ordered Hf$_{0.5}$Zr$_{0.5}$O$_{2}$ (P2$_{1}$, No. 4), tantalum incorporated on the zirconium sublattice (TaZr), alloy with ordered site occupancies by HSE => distance between Ta and its nearest neighbor O in the -3 charge state 2.02 Å, off-centre displacement of the Ta atom at charge -3 0.78 Å
wurtzite beryllium oxide, tantalum incorporated on the beryllium sublattice (TaBe) by r²SCAN => distance between Ta and its nearest neighbor O in the -2 charge state 1.99 Å, off-centre displacement of the Ta atom at charge -2 0.61 Å, off-centre displacement of the Ta atom at charge -3 0.48 Å